Computed values

formula	system	theory	remark	Bader charge of the reacting Sn atom in the activated complex [e]	Bader charge of the reacting O atom in the activated complex [e]	Bader charge of the reacting Ti atom in the activated complex [e]	Bader charge of the reacting F atom in the activated complex [e]
bare rutile SnO2(110)	ligand transfer O* + TiF4 → O-TiF3* + F*, which hands F to a top Sn atom (originally bonded to 5 O), 1.29 nm² cell	r2SCAN+rVV10	sensitive to the slab's thickness; the saddle may be that of another motion	2.65	-1.24	2.40	-0.74